Computed values

Task: estimate the DFT (r2SCAN) result for a Zn atom (bonded to 4 O; 3.79 Å from the defect) at an O vacancy holding two H (charge +2; as one H on metal and a hydroxyl; the missing O was bonded to 2 In and 1 Zn; nearest metals In at 1.8 Å, Zn at 2.5 Å, Zn at 2.7 Å, In at 2.8 Å and Zn at 3.2 Å) in amorphous In-Ga-Zn-O (In:Ga:Zn = 2:1:2) (remark: such values missed their lab check; a learned potential made the glass; the structure isn't a minimum in HSE06; includes a lasting rearrangement of the glass).
Answer: quadrupole coupling C_Q of ⁶⁷Zn 26.6 MHz and field-gradient asymmetry η 0.84

Q: What does r2SCAN on r2SCAN+rVV10 geometries give for an N atom (in C2H7NSi; bonded to 2 C and Si) of the adsorbed product of the step N-SiH(NMe2)2* + H → N-SiH(NMe2)* + HNMe2 (earlier: SiH(NMe2)3 binds at N-H and loses NMe2 as HNMe2) on (0001) surface of β-Si3N4 with NH2 and NH coverages of 6.0 and 6.0 nm⁻² (adsorbed at a surface density of 0.67 × 10¹⁴ per cm²) (remark: the product may have lower forms)?
A: The Bader charge of N (ground state) is -1.51 e, the Bader charge of N (with the core hole, counting its charge) is -1.34 e, the local spin moment of N (ground state) is 0.12 μB, the local spin moment of N (with the core hole) is 0.05 μB and the adsorbate's gain of Bader electrons with the core hole (which overstates the charge transfer) is 0.15.

Q: What does CCSD(T)//ωB97X-D3(BJ) give for the gas-phase dissociative electron attachment e⁻ + YEt2(OH) → YEt(OH) + C2H5⁻ (remark: not checked against measurements)?
A: The thermochemical threshold energy at 0 K is 2.95 eV.

Q: What does r2SCAN on HSE06 geometries give for a substitutional fluorine impurity at the oxygen site adjacent to a substitutional niobium impurity at the hafnium site in baddeleyite-type hafnium(IV) oxide (charge -1, spin 1/2, on the O site with 3 Hf at a mean 2.08 Å, about C1 symmetry, nucleus: Hf with 7 O at 2.05 to 2.26 Å, 5.69 Å from the atom with the most spin) (remark: hardly checked against measurements for such a metal; this charge is never the stable one; the isotropic part lacks core polarization)?
A: The isotropic ¹⁷⁷Hf hyperfine coupling a is -4.73 MHz and the axial ¹⁷⁷Hf hyperfine coupling b (A∥ = a + 2b) is 0.18 MHz.

Task: estimate the hybrid DFT (HSE06) result for a •Si≡C3 center with Cl added close to the interface of Al2O3 with (0001)-oriented 4H-SiC (0.9 Å inside 4H-SiC from interface 1, Al2O3/4H-SiC on the (0001) Si face) (remark: one site in one model).
Answer: net spin moment (charge state 0) 0.00 μB, length of the Cl atom's shortest bond, to Si (charge state 0) 2.020 Å and intrinsic atomic orbital (IAO) charge of the Cl atom (charge state 0) -0.11 e

Q: What does HISS + transition-state theory with a kT/h prefactor give for near-interfacial V_O in model 2 of an amorphous HfO2/SiO2 bilayer, both layers amorphous (1.2 Å into the amorphous SiO2 from interface 1, total charge 0, reaction: Si-Si + HF → Si-F + H-Si) (remark: one path at one site in one model; an end point may not be fully relaxed; may include a change elsewhere in the stack; the reactants have a lower arrangement; not checked against measurements)?
A: The log10 of the zero-point-corrected forward rate per second (at 125 °C) is -7.8 and the log10 of the zero-point-corrected forward rate per second (at 400 °C) is 0.9.

Q: What does DFT (r2SCAN) give for the Cu-O pair (Cu on Mo's site and interstitial O) in Mo (Im-3m) (108-site supercell)?
A: The Cu-O distance (in the most stable configuration found) is 1.96 Å.

Q: What does PBEsol ΔSCF on r2SCAN+rVV10 geometries give for a Cl atom (in Cl3Ti; bonded to Ti; one of 3 alike) of the adsorbed product of the step TiCl4 → TiCl3* + Cl* on clean GaAs(110) (adsorbed at a surface density of 0.74 × 10¹⁴ per cm²) (remark: not checked against measurements; the product may have lower forms; less sure, as electrons probably drifted into a level that the hole pulls down)?
A: The core-level Cl 2p3/2 binding-energy shift (relative to Cl bonded to Ti in gaseous TiCl4) is -1.74 eV.

Task: estimate the collision-limit rate theory on PW6B95-D3(BJ)//ωB97X-D3(BJ) result for the protonolysis reaction IrCl(CO)3 + HN(CH3)2 → Ir(N(CH3)2)(CO)3 + HCl in the gas phase (remark: the same calculation in ωB97M-V missed its lab check on rates; no saddle was found, and the real rate may be far lower).
Answer: log10 of an upper bound on the rate constant in cm³ molecule⁻¹ s⁻¹ (100 °C, high-pressure limit) -24.3, log10 of an upper bound on the rate constant in cm³ molecule⁻¹ s⁻¹ (200 °C, high-pressure limit) -21.5, log10 of an upper bound on the rate constant in cm³ molecule⁻¹ s⁻¹ (300 °C, high-pressure limit) -19.6 and log10 of an upper bound on the rate constant in cm³ molecule⁻¹ s⁻¹ (400 °C, high-pressure limit) -18.2

Q: What does RPBE//r2SCAN+rVV10 give for the removal of one surface atom as IrF4(g) on 23.6 F per nm² adsorbed on Ir(111) bearing a (2×2) quarter-monolayer of O in fcc hollows (cell area 1.02 nm²) (remark: not checked against measurements; a rebuilt layer, which a real surface needn't reach; an upper bound)?
A: The removal energy (at the easiest site found, with any ligands taken from the surface) is -0.44 eV.

Task: estimate the HSE06 ΔSCF on r2SCAN geometries result for a substitutional platinum impurity at the magnesium site in magnesium monoxide (charge +2, atom: O with 1 Pt at 2.05 Å and 5 Mg at 2.14 to 2.23 Å, 2.0 Å from the defect) (remark: such values missed their lab check).
Answer: core-level O 1s binding-energy shift (relative to the perfect crystal) 1.75 eV

Task: estimate the r2SCAN molecular dynamics result for a recoiling Te atom in diantimony tritelluride (tetradymite-type (R-3m), 3-fold Sb coordination of the PKA, 140 atoms, 0 K, r2SCAN+rVV10 lattice constants, PKA direction [0.93 -1 0.07 0.06] in four-index hexagonal notation, 19° from the nearest PKA→neighbour bond vector, passing 1.0 Å from the Sb atom 2.8 Å along its path, one run with E_PKA = 18.8 eV).
Answer: kinetic energy of the struck atom (at 886.4 fs) 0.08 eV

Task: estimate the RPBE on r2SCAN geometries result for Cd on Nb's site in NbSi2 (P6222) (remark: not checked against measurements).
Answer: solution energy (against bulk Cd and bulk Nb) 4.33 eV

Q: What does rev-vdW-DF2 give for solid Cd2(C12H28NP2Se2)2(Me)2 (C12H28NP2Se2 has SMILES CC(C)P(=[Se])(N=P([Se-])(C(C)C)C(C)C)C(C)C) (molecular crystal, space group P-1, Z = 1 in the primitive cell) (remark: this method missed its lab check on differences between like compounds; melting and decomposition are ignored; this method overstates metal-organics' vapor pressures, on average over tenfold; this functional's sublimation energies depend on the pseudopotentials)?
A: The log10 of the vapor pressure in Pa (25 °C) is -7.5, the log10 of the vapor pressure in Pa (150 °C) is 0.0, the log10 of the vapor pressure in Pa (200 °C) is 1.9, the log10 of the vapor pressure in Pa (250 °C) is 3.4 and the sublimation temperature at a vapor pressure of 1 Torr is 480 K.

Task: estimate the transition-state theory on r2SCAN+rVV10 result for the reaction O-Sb(OEt)2* + H2O → O-Sb(OH)(OEt)* + EtOH (co-reactant's ligand exchange; following O-H* + Sb(OEt)3 → O-Sb(OEt)2* + EtOH; the grafted Sb is bonded to one O of the surface) on SiO2(101) surface (α-cristobalite) bearing 4.9 OH/nm² as single silanols (surface supercell of 1.63 nm²) (remark: this method missed its lab check on barriers; the products lie above the transition state).
Answer: log10 of the rate constant of crossing the barrier in s⁻¹ (from the adsorbed state, 300 °C) 5.3 and log10 of the rate constant of crossing the barrier in s⁻¹ (from the adsorbed state, 400 °C) 6.4

Q: What does DFT (PBEsol) give for a 5-atom Re cluster on Cu(100) (lowest form found, unreacted with the surface) (remark: the same calculation in r2SCAN+rVV10 missed its lab check)?
A: The binding energy per atom against isolated adatoms (positive if bound) is 2.65 eV, the energy to detach one atom as an isolated adatom is 2.85 eV, the energy per atom relative to the bulk metal is 2.19 eV, the binding energy per atom against free atoms (positive if bound) is 6.60 eV and the energy to split into adsorbed clusters of 3 and 2 atoms is 4.43 eV.

Task: estimate the LAK on r2SCAN geometries result for ZnTe (F-43m) with 6.25% of the Te atoms replaced by Br (1.1×10²¹ cm⁻³) (periodic impurity array (q = 0), undoped r2SCAN+rVV10 latt. params., w/o SOC) (remark: the same calculation in HSE06 missed its lab check; the mass is rough, as the band is strongly mixed; the sampled k-points may miss some valleys).
Answer: optical effective mass of the electrons 0.311 m_e and unscreened plasma energy 2.22 eV

Task: estimate the rev-vdW-DF2 result for PF3 adsorbed on the (10-11) facet of Ni2Al3 with Al as the terminating layer (remark: this method missed its lab check; an adsorbate has partly split; some starts fell apart, so it may be short-lived).
Answer: adsorption energy (negative if bound) -1.82 eV and formation energy (against HF(g), PH3(g) and H2(g)) -3.22 eV

Q: What does r2SCAN+rVV10 give for carbon-doped t-Hf0.5Zr0.5O2 (P42/nmc), anion-site dopant fraction 1.56%, compensating oxygen-vacancy fraction 1.56% of O sites (fully relaxed, single Hf16Zr16CO62 SQS) (remark: not checked against measurements; the cell is held, and may deform if free)?
A: The mean optical permittivity is 5.05.

Q: What does DFT (r2SCAN) give for a Zn atom (bonded to 3 O; to 4 O without the defect; 1.73 Å from the defect) at an O vacancy (charge 0; the missing O was bonded to 2 In and 2 Zn; nearest metals Zn at 1.6 Å, Zn at 1.7 Å, In at 2.0 Å, In at 2.3 Å and Ga at 3.3 Å) in amorphous In-Ga-Zn-O (In:Ga:Zn = 5:1:3) (remark: such values missed their lab check; a learned potential made the glass; the structure isn't a minimum in HSE06; the sign means little, as η is near 1)?
A: The quadrupole coupling C_Q of ⁶⁷Zn is -12.3 MHz and the field-gradient asymmetry η is 0.95.

Q: What does rev-vdW-DF2 give for the reaction NiCp2(g) + 5/16 (CH3)3CNH2(g) → Ni(s) + 35/16 CpH(g) + 5/16 HCN(g) (remark: this method missed its lab check, putting depositions too far uphill)?
A: The electronic reaction energy is 0.40 eV, the reaction free energy with each gas at 1 bar (200 °C) is -0.57 eV, the reaction free energy with each gas at 1 bar (300 °C) is -0.75 eV and the reaction free energy with each gas at 1 bar (400 °C) is -0.93 eV.

Task: estimate the RPBE ΔSCF on r2SCAN+rVV10 geometries result for a surface Ru atom (bonded to 9 Ru, and to Zn of the adsorbate; 1.2 Å below the adsorbate-free surface's top heavy atom) beside reacted ZnEt2 (split into C2H5Zn (on Ru) and C2H5 (on Ru)) on Ru(0001), with a quarter layer of O in hcp hollows (2×2) (coverage 0.57 per nm²) (remark: its lab check passed, but had no case like this; other products may be lower).
Answer: core-level Ru 3d5/2 binding energy (from the Fermi level, calibrated to one measured line) 279.47 eV and core-level Ru 3d5/2 binding-energy shift (relative to the substrate's own line) -0.52 eV

Task: estimate the DFT (r2SCAN) result for an In atom (bonded to 4 O; to 5 O without the defect; 3.30 Å from the defect) at interstitial H (charge -1; as a hydroxyl; nearest metals Zn at 2.5 Å, Zn at 2.6 Å, In at 2.8 Å, Ga at 2.9 Å and Zn at 3.1 Å) in amorphous InGaZnO4 of low density (5.24 g/cm³) (remark: not checked against measurements; a learned potential made the glass; the structure isn't a minimum in HSE06; metals trap two of the electrons, and in HSE06 such forms are almost never as stable as charge +1; without the cell's charged background, about 0.2 eV higher per unit of positive charge; with the core hole its sign may differ).
Answer: initial-state In 1s binding-energy shift (relative to its element's mean in the defect-free film) -0.04 eV and initial-state In 1s binding-energy shift (relative to the same atom without the defect) -0.13 eV

Q: What does a mean-field microkinetic model on rev-vdW-DF2 (worse than guessing on published processes) give for thermal ALD of W on W(110) using WO2Cl2 and SiH(CH3)3 (doses: 10 Pa for 2 s then 100 Pa for 10 s, with 5 s purges) (remark: this model missed its lab check; some by-products' volatility is assumed; saturation is unsure, as dense layers rebuild the surface; by-products leave only because the model's crowding weakens their binding; self-limited growth, with solid SiO2 favoured)?
A: The net W growth per cycle (400 °C) is 0.18 atoms/nm².